## 4H-SiC in P63mc, Mg on Si's site next to a vacancy of C, 4H polytype, charge -2, on the C site with 4 Si at 1.88 to 1.90 Å and the Si site with 4 C at 1.88 to 1.89 Å, atom: Mg with 3 C at 2.10 to 2.16 Å, part of the defect
HSE06 ΔSCF on r2SCAN geometries results
remark: such values missed their lab check, which had only other elements; the frozen core may make Mg's shifts 10 to 20% too large
Mg 2p BE shift referenced to the magnesium-on-silicon defect with charge -2: 0.92 eV

## h-boron nitride, Mg–H complex (Mg_B–H_i), at the measured lattice, charge 0, atom: Mg with 4 N at 1.91 to 2.16 Å and 1 H at 2.00 Å, part of the defect
HSE06 ΔSCF on r2SCAN geometries results
remark: such values missed their lab check, which had only other elements; the frozen core may make Mg's shifts 10 to 20% too large
Mg 2p BE shift referenced to the magnesium-on-boron defect with charge -1: 2.48 eV